First-principles data

Formula, Symmetry, System, Functional, Remark, Result
SrCaCdAsSb, Cmc2₁, -1% uniaxial strain along [100], MACE-MPA-0 (machine-learned potential), -, strain energy per atom 0.571 meV/atom; uniaxial stress (tension positive) -0.621 GPa
Ra2AuInO4, P4/mmm, +1.5% biaxial strain in the (110) plane, r2SCAN+D3(BJ), -, strain energy per atom 4.887 meV/atom; mean in-plane stress (negative in compression) 2.690 GPa
cubic MgTi₂O₄, -, +1% uniaxial strain along [001], PET-MAD-S 1.6 (machine-learned potential), -, strain energy per atom 0.394 meV/atom; uniaxial stress (tension positive) 1.242 GPa
chalcopyrite CdSiP₂, -, +1.5% uniaxial strain along [100], N12, -, strain energy per atom 1.149 meV/atom; uniaxial stress (tension positive) 1.300 GPa
VRhZn, P4/nmm, -3% biaxial strain in the (001) plane, r2SCAN+D3(BJ)-ATM, -, strain energy per atom 20.79 meV/atom; mean in-plane stress (negative in compression) -8.290 GPa
cinnabar (HgS), P3221, -3% biaxial strain in the (10-10) plane, MACE-MPA-0+D3(BJ) (machine-learned potential), -, strain energy per atom 7.659 meV/atom; mean in-plane stress (negative in compression) -1.809 GPa
3C-AlN, -, -0.75% uniaxial strain along [111], MEAM (force field), -, strain energy per atom 0.473 meV/atom; uniaxial stress (tension positive) -1.934 GPa
Pb₂Sn₂Se₂TeS, Cm, "+1.6% uniaxial strain along [010], other dimensions held", DFT (PBEsol), -, strain energy per atom 1.986 meV/atom; uniaxial stress (tension positive) 1.407 GPa
ordered Sn₀.₂₅Si₀.₇₅, Cmcm, "-2.25% biaxial strain in the (100) plane, other dimensions held", DFT (PBEsol), doubtful, strain energy per atom 12.04 meV/atom
wolframite-type MgWO4, P2/c, -0.8% biaxial strain in the (001) plane, r2SCAN+rVV10, -, strain energy per atom 1.239 meV/atom; mean in-plane stress (negative in compression) -2.318 GPa
H₄SnP₂F₂, C2/m, -1% biaxial strain in the (001) plane, PET-OMAD-S+D3(BJ) (machine-learned potential), -, strain energy per atom 0.555 meV/atom; mean in-plane stress (negative in compression) -0.646 GPa
RbK₂TlBr₄, P2/m, +1.2% biaxial strain in the (001) plane, MACE-MPA-0 (machine-learned potential), -, strain energy per atom 0.471 meV/atom; mean in-plane stress (negative in compression) 0.156 GPa